formula, space group, case, theory, remark, result
AuPd₂Pt, #12, -, GGA-PBEsol, doubtful: it relaxed to a cell whose proportions differ from the given one's by over 8%, density of states within about 0.2 eV of the Fermi energy 1.478 states/eV per atom; mean Fermi speed 2.969 10⁵ m/s; shear modulus (VRH average) 55.32 GPa; Hill-averaged Young's modulus 153.0 GPa; elastic tensor component C11 317.6 GPa; elastic tensor component C12 178.4 GPa
(101̄0)-oriented IrTa₃Zr₂ surface, #194, 9.5 Å film, GGA-PBEsol, -, density of states within about 0.2 eV of the Fermi energy 1.160 states/eV per atom
(112̄0)-oriented Pd₂ZrBaSb₂ surface, #164, 9.1 Å film, WC, -, density of states within about 0.2 eV of the Fermi energy 0.396 states/eV per atom
(100)-oriented Al₃ZnBa surface, #119, 13.4 Å film, r2SCAN+SOC, "doubtful: the k-mesh, or the interpolation on it, may be too coarse", density of states within about 0.2 eV of the Fermi energy 0.425 states/eV per atom
Nb₂PdTe₆, #12, -, HSE06+D3(BJ), -, density of states within about 0.2 eV of the Fermi energy 0.226 states/eV per atom
CrTa₄, -, "thin film exposing the (100) face, about 7 Å thick ({210} on the underlying cubic axes), with Hf for the outermost Ta", WC, -, density of states within about 0.2 eV of the Fermi energy 1.305 states/eV per atom
(010)-oriented Nb₂AlTiC₄ surface, #12, 6.2 Å film, r2SCAN+SOC, -, density of states within about 0.2 eV of the Fermi energy 0.329 states/eV per atom
PtSn4, P4/nbm, "(101) surface, 8.5 Å film", BEEF-vdW, -, density of states within about 0.2 eV of the Fermi energy 0.366 states/eV per atom
(101)-oriented Cu₈Au surface, #139, 9.9 Å film, GGA-PBEsol, -, density of states within about 0.2 eV of the Fermi energy 0.330 states/eV per atom
V3Mo, Cmcm, "(010) surface, 12.6 Å film", HSE, -, density of states within about 0.2 eV of the Fermi energy 0.979 states/eV per atom
Ru2PtAl3, P4/mmm, "(101) surface, 8.6 Å film", HSE, -, density of states within about 0.2 eV of the Fermi energy 0.312 states/eV per atom
Pt₄Sr₂Si₃, #119, -, HSEsol, -, density of states within about 0.2 eV of the Fermi energy 0.446 states/eV per atom
(112̄0)-oriented CuYSi surface, #194, 10.2 Å film, TASK, -, density of states within about 0.2 eV of the Fermi energy 0.274 states/eV per atom
(101̄0)-oriented Al₂Rh surface, #189, 12.3 Å film, r2SCAN+SOC, -, density of states within about 0.2 eV of the Fermi energy 0.408 states/eV per atom
(100)-oriented Zn₃AuSr surface, #107, 8.5 Å film, vdW-DF3-opt1, -, density of states within about 0.2 eV of the Fermi energy 0.558 states/eV per atom
(101)-oriented CuRu₄Zr₅ surface, #123, 12.6 Å film, GGA-PBEsol, -, density of states within about 0.2 eV of the Fermi energy 0.649 states/eV per atom